First-principles data

The reaction Si-O + H2O → Si-OH + H-O of one molecule with one Si-O bond in OSG network (SiCOH) of composition Si22C22O33H66 with as many CH3 groups as silicon atoms (one representative site, d(Si–O) = 1.63 Å, ∠Si–O–Si = 130°, attacked Si bound to 3 O + 1 C, leaving O to 2 Si) was studied in transition-state theory on r2SCAN+rVV10 (remark: not checked against measurements; the glass is a bond-switching model; may be several orders of magnitude too high; no tunnelling or back reaction), where its base-10 logarithm of the unimolecular rate constant in s⁻¹ for reaction of the pre-reactive complex at 25 °C equals -14.7 and its log10 per-bond rate (s⁻¹, equilibrated with 1 bar of gas, 25 °C) equals -15.2.

Within r²SCAN, inverse perovskite PbBa3O (r2SCAN-optimized geometry) (remark: without dispersion, so weakly bound layers or chains may lie too far apart; its Fermi surface is small, so slight doping could change this greatly; it has a gap, or nearly one, in some functional, so may be no metal) is found to have a vF (Fermi-surface average) of 4.43 ×10⁵ m/s.

Within rev-vdW-DF2, a 5-atom Cu nanocluster on β-Si3N4(10-10) whose surface holds 4.5 NH2 and 4.5 NH per nm² (lowest-energy isomer identified, without surface reaction) (remark: the same calculation in r2SCAN+rVV10 missed its lab check; may include a change of the surface itself) is found to have an energy per atom to break the cluster up completely into isolated adatoms on the surface of 1.21 eV.

A free-standing 1.17 nm thick (10-10) film of Ru [P63/mmc] (10 atomic layers, both faces Ru-terminated and cut 0.78 Å above the next layer, with 8.7 N atoms/nm² adsorbed in an ordered layer on the top face, 300 K, current along [1-210], by projection on atomic spheres) was studied in r²SCAN (remark: magnetic here, unlike the bulk, perhaps spuriously; functionals differ widely on its moments), where its relative contribution of adsorbed nitrogen to the ballistic conductance equals 1.8 %, its relative contribution of atomic layer 1 from the top to the ballistic conductance equals 9.8 %, its relative contribution of atomic layer 2 from the top to the ballistic conductance equals 9.7 %, its relative contribution of atomic layer 3 from the top to the ballistic conductance equals 10.4 %, its relative contribution of atomic layer 4 from the top to the ballistic conductance equals 9.0 % and its relative contribution of atomic layer 5 from the top to the ballistic conductance equals 9.2 %.

An S atom (bonded to 2 Ni and 2 Al of the surface) of reacted COS (split into CO (on Ni) and S (on Al and Ni)) on clean NiAl(110) (surface coverage 1.08 nm⁻²) was studied in RPBE ΔSCF on r2SCAN+rVV10 geometries (remark: not checked against measurements; other products may be lower), where its S 2p3/2 binding energy shift relative to S bonded to C in gas-phase COS (work function of the adsorbate-free surface added) equals -4.43 eV.

breakdown of CCC already adsorbed on Al-terminated RuAl(100) into C2* and adsorbed C was studied in r2SCAN+rVV10//rev-vdW-DF2 (remark: not checked against measurements), where its ΔE of reaction with adsorbates at infinite separation equals 0.00 eV.

Within r2SCAN+rVV10, rock salt GaN with Zn on 25% of the cation sites and Nb on 12.5% of the cation sites (stress-free, one quasi-random Ga30Zn12Nb6N48 cell) is found to have an effective coordination number of nitrogen of 5.6 and an average first-shell bond length of N of 2.123 Å.

Within HSE06 ΔSCF on r2SCAN geometries, amorphous indium gallium zinc oxide with an atomic ratio of In:Ga:Zn = 3:1:1 (defect-free, melt-quenched sample 1) (remark: such values missed their lab check; a learned potential made the glass) is found to have a change in the average core-level separation Eb(O 1s) − Eb(In 3d) compared with the In2O3 crystal of -0.05 eV, a shift of the average ΔBE (O 1s − Ga 2p) from its value in crystalline β-Ga2O3 of -0.34 eV and a change in the average core-level separation Eb(O 1s) − Eb(Zn 2p) compared with the ZnO crystal of -0.31 eV.

the process SF5Cl(g) + e⁻ → SF4Cl(g) + F⁺(g) + 2e⁻ was studied in PBE0-D3(BJ)//ωB97X-D3(BJ) (remark: not checked against measurements), where its thermodynamic threshold (T = 0 K) equals 21.16 eV.

H atom transfer from adsorbed CH2NCH to the Si-terminated CoSi2(111) surface, leaving CHNCH* was studied in rev-vdW-DF2 (remark: this method missed its lab check), where its reaction barrier measured from the adsorbed reactant equals 0.50 eV.

SiHCl3 adsorbed on H-terminated Si0.5Ge0.5(100)-(2×1) (one H per dimer atom) (1.22 nm² periodic slab, gas held at 10 Pa) was studied in transition-state theory on HSE06-D3(BJ)//r2SCAN+rVV10 (remark: not checked against measurements; one random arrangement of the alloy), where its log10(equilibrium coverage) of the molecularly adsorbed species at 250 °C, as a fraction of sites and with reactions neglected equals -8.0.

Within r²SCAN, Os2BaP2 [I4/mmm] is found to have a unit cell dimension a of 4.052 Å and a lattice parameter c of 12.277 Å.

Within HSE06, H interstitial near the amorphous HfO2/amorphous SiO2 interface (within amorphous SiO2, 0.4 Å off interface 2, attached to 1 O in charge state q = +1, to 1 Si in charge state q = -1) (remark: one site in one model; the H stays a proton, with its electrons on the stack's own atoms; not converged with the cell's size; its depth differs with its charge; this method missed its lab check) is found to have a U_eff (q = 0) of -2.80 eV.

the gas-phase dissociation AlCl2(OSiMe3)⁺ → AlCl2 + OSiMe3⁺ (rearranged) was studied in ωB97M-V//ωB97X-D3(BJ) (remark: not checked against measurements), where its ΔE of dissociation at 0 K equals 2.34 eV.

Within rev-vdW-DF2, SiH3SiH2 adsorbed on Si-terminated tetragonal MoSi2(112) precovered with 16.9 Si per nm² (1.24 nm² cell) (remark: the surface itself rearranges; the layer rearranges into a lower form than its reference; the layer has a lower arrangement that the search missed) is found to have a net adsorbate charge (Bader partitioning of the electron density) of 0.03 e, an adsorption-induced work function change of -0.18 eV and an upper end of the adsorbate's harmonic vibrational spectrum of 2153 cm-1.

Within harmonic transition-state theory on r2SCAN+rVV10//rev-vdW-DF2, the step from cyclo[CH(O)CHCHCHCH]* and O* (initial state) to cyclo[CCH(O)CHCHCH]* and OH* (final state) on the Rh(211) facet (remark: the same calculation in rev-vdW-DF2 missed its lab check on barriers; the slab's lower magnetic state isn't used) is found to have a common logarithm of the rate constant of the forward reaction in s⁻¹ per site, at 200 °C and unit coverages of -0.1, a common logarithm of the rate constant of the forward reaction in s⁻¹ per site, at 300 °C and unit coverages of 2.1, a common logarithm of the rate constant of the forward reaction in s⁻¹ per site, at 400 °C and unit coverages of 3.8 and a log10 of the reverse rate coefficient in s⁻¹ per surface site at 300 °C, for unit coverages of the reacting species of -0.5.